Computed values

MnNi5Se (P4/mmm, no. 123) by DFT-r2SCAN -> field gradient Vzz (Mn) -0.45 ×10²¹ V/m², field gradient's asymmetry (Mn) 0.00, quadrupole coupling size (Mn) 3.60 MHz, highest NQR line (Mn) 1.08 MHz, field gradient Vzz (Se) 4.26 ×10²¹ V/m², field gradient's asymmetry (Se) 0.00
Rb2CrSe2 (Ibam, no. 72) by r²SCAN+rVV10 -> field gradient Vzz (Rb) 2.78 ×10²¹ V/m², field gradient's asymmetry (Rb) 0.65, quadrupole coupling size (Rb) 8.98 MHz, highest NQR line (Rb) 4.80 MHz, field gradient Vzz (Cr) -4.59 ×10²¹ V/m², field gradient's asymmetry (Cr) 0.11